Within PET-MAD-S 1.6 (machine-learned potential), orthorhombic gallium aluminum phosphide (GaAl₂P₃) [Imm2, No. 44] (+1% biaxial strain in the (001) plane) is found to have an elastic strain energy of 1.567 meV/atom and an average in-plane stress (tensile positive) of 1.214 GPa.
Within r2SCAN, trigonal magnesium zinc oxide (MgZnO₂) [P3̄m1, No. 164] (+0.5% uniaxial strain along [0001]) is found to have an elastic strain energy of 0.208 meV/atom and a uniaxial stress (tension positive) of 1.498 GPa.
Within vdW-DF-cx, orthorhombic Hg₃BeS₂Se₂ [Fmm2, No. 42] (+2% biaxial strain in the (001) plane) is found to have an elastic strain energy of 2.990 meV/atom and an average in-plane stress (tensile positive) of 1.010 GPa.
Within PET-MAD-S 1.6 (machine-learned potential), monoclinic Zn₄MgSe₃Te₂ [Cm, No. 8] (-2% biaxial strain in the (001) plane) is found to have an elastic strain energy of 5.665 meV/atom and an average in-plane stress (tensile positive) of -1.741 GPa.
Within PET-OMat-S+D3(BJ) (machine-learned potential), rutile SnO2 [P42/mnm] (-3.6% biaxial strain in the (100) plane, other dimensions held) is found to have an elastic strain energy of 45.61 meV/atom and an average in-plane stress (tensile positive) of -16.04 GPa.
rhombohedral Al₂GaB₂N₅ [R3m, No. 160] (-2.25% biaxial strain in the (0001) plane, other dimensions held) was studied in PET-OMat-S (machine-learned potential), where its elastic strain energy equals 16.19 meV/atom and its average in-plane stress (tensile positive) equals -13.33 GPa.
Within GFN1-xTB (tight binding), Al4P2AsSb [R3m] (-1.5% biaxial strain in the (0001) plane) is found to have an elastic strain energy of 4.563 meV/atom and an average in-plane stress (tensile positive) of -2.238 GPa.
Within r2SCAN, monoclinic TlKTeSe₄ [Cm, No. 8] (+2.4% biaxial strain in the (001) plane) is found to have an elastic strain energy of 3.968 meV/atom and an average in-plane stress (tensile positive) of 0.818 GPa.
Within PBEsol, rhombohedral BaCO₃ [R3m, No. 160] (+0.5% biaxial strain in the (0001) plane) is found to have an elastic strain energy of 0.218 meV/atom and an average in-plane stress (tensile positive) of 0.483 GPa.
PbO [Pnma] (-3% biaxial strain in the (100) plane) was studied in r²SCAN+rVV10, where its elastic strain energy equals 8.828 meV/atom.
InAl4N5 [Imm2] (-3% biaxial strain in the (001) plane) was studied in PBEsol, where its elastic strain energy equals 17.17 meV/atom and its average in-plane stress (tensile positive) equals -8.351 GPa.
Within HSE06, rhombohedral Ga₂In₃P₄Sb [R3m, No. 160] (-0.8% biaxial strain in the (0001) plane) is found to have an elastic strain energy of 1.423 meV/atom and an average in-plane stress (tensile positive) of -1.148 GPa.
Within PBEsol, hexagonal copper fluoride (CuF₃) [P6₃22, No. 182] (-3% biaxial strain in the (10-10) plane, other dimensions held) is found to have an elastic strain energy of 13.16 meV/atom and an average in-plane stress (tensile positive) of -7.022 GPa.
orthorhombic PtPdMg₂Sr₂Si₄ [C222, No. 21] (+1.5% biaxial strain in the (100) plane) was studied in PET-OMat-S (machine-learned potential), where its elastic strain energy equals 4.150 meV/atom and its average in-plane stress (tensile positive) equals 2.244 GPa.
tetragonal calcium tin sulfide (CaSnS₂) [P4/mmm, No. 123] (+3% biaxial strain in the (001) plane) was studied in BEEF-vdW, where its elastic strain energy equals 15.60 meV/atom and its average in-plane stress (tensile positive) equals 3.191 GPa.
Within PET-OMAD-S (machine-learned potential), monoclinic lanthanum yttrium iron silicide (La₂YFe₃Si₆) [C2/m, No. 12] (+2.25% shear strain between [100] and [010]) is found to have an elastic strain energy of 1.131 meV/atom and a shear stress of 1.221 GPa.